First-principles data

* B₁₃Sc₅Ta₂ (Cmcm), (1 5 1) slab: r2SCAN meta-GGA surface energy 2.7 J/m²
* FO₇V₃ (Pmmn), (0 0 1) slab: r2SCAN meta-GGA surface energy 0.1 J/m²
* InPt₃Sb₂Y₃ (Imm2), (0 3 1) slab: r2SCAN meta-GGA surface energy 1.2 J/m²
* Au₁₁Ga₂₀K (P4/mmm), (0 0 1) slab, differently terminated: r2SCAN+rVV10 surface energy 0.8 J/m²
* Cs2Se2S (Pmc21), (103) surface: r2SCAN meta-GGA surface energy 0.1 J/m²
* Ge₃Nb₁₂Rh (Fm3̄), (2 1 1) slab: r2SCAN meta-GGA surface energy 2.1 J/m²
* ClF₆O₂P (C2/c), (0 2 1) slab: r2SCAN+rVV10 (remark: perhaps lowered by a distortion) surface energy 0.3 J/m²
* SnGe7B24 (Cm), (120) surface: r2SCAN meta-GGA (remark: may be polar) surface energy 2.1 J/m²
* In₃KMg₃Na₂Pb₃Se₁₂ (I222), (0 1 1) slab: r2SCAN meta-GGA surface energy 0.3 J/m²
* LiIn2AsS2 (I-4m2), (001) surface: r2SCAN meta-GGA surface energy 0.5 J/m²
* Ga₁₂Na₄P₁₀Zn (I4̄3m), (1 1 0) slab: r2SCAN meta-GGA (remark: perhaps lowered by a distortion) surface energy 0.7 J/m²
* Ni₅Si₃ (C2/c), (0 1 1) slab, ISPIN = 1: r2SCAN meta-GGA surface energy 2.0 J/m²
* SrAcGaTiO6 (P21/m), (111) surface, another cut: r2SCAN meta-GGA surface energy 1.5 J/m²
* Cs₂Te₃ (Cmc2₁), (0 0 1) slab: r2SCAN+rVV10 surface energy 0.2 J/m²
* Li4Ni3Ti2O9 (C2/m), (13-1) surface: r2SCAN meta-GGA surface energy 1.1 J/m²
* Y2CS (P63/mmc), (10-14) surface: r2SCAN meta-GGA surface energy 1.4 J/m²